## SSeSn [Cc], under uniaxial strain of -0.8% in the [010] direction
DFT-PBEsol results
CBM effective mass: 0.22 m_0

## lead tin chloride (PbSnCl4) [R-3m]
PBE0@PBE results
theoretical band-gap energy: 4.67 eV

## lutetium aluminum oxide (LuAl3O6) [R3]
MACE-MPA-0 (machine-learned potential) results
bulk modulus B_0: 192 GPa

## cuprous bromide-IV, +2.25% (001) biaxial strain, out-of-plane dimension fixed
PBE+D3(BJ) results
remark: doubtful: a control may not isolate what it is meant to, or may not be quite as described
elastic strain energy: 2.334 meV per atom
mean in-plane normal stress in the tension-positive convention: 1.573 GPa

## CSi7 [Amm2]
WC results
N(E) within ~0.2 eV of E_F: 0.089 states/eV per atom

## Hf2S2SeTe [P3m1], +1.2% biaxial strain in the (0001) plane
rev-vdW-DF2 results
theoretical band-gap energy: 0.00 eV

## AlAs2Ga2P [I-4m2]
PET-MAD-S 1.6 (machine-learned potential) results
formation energy: -0.52 eV per atom

## lanthanum ruthenium germanide (LaRu2Ge2) [I4/mmm], (110)-plane biaxial strain: -1%
SCAN results
theoretical band-gap energy: 0.00 eV

## θ-Al2O3 [C2/m], +1% uniaxial strain along [010]
DFT-r2SCAN results
elastic strain energy: 1.025 meV per atom
tension-positive uniaxial stress: 3.536 GPa

## Ge3Si4Sn [Pm], (100)-plane biaxial strain: -0.75%
GFN1-xTB (tight binding) results
elastic strain energy: 1.369 meV per atom
mean in-plane normal stress in the tension-positive convention: -1.240 GPa

## lanthanum niobium vanadium oxide (La2NbVO8) [I-4]
SevenNet-0 (machine-learned potential) results
Hill-averaged shear modulus G_H: 33.79 GPa
modulus of elasticity (Hill average): 92.14 GPa
elastic stiffness c11: 169.0 GPa
elastic stiffness c12: 109.9 GPa
elastic stiffness c13: 79.41 GPa
elastic stiffness c33: 146.0 GPa

## indium gallium aluminum phosphide (In3Ga2Al3P8) [Cm], (001)-plane biaxial strain: +0.75%
DFT (LDA) results
remark: doubtful: the result may owe much to the strain of another method's geometry
theoretical band-gap energy: 1.19 eV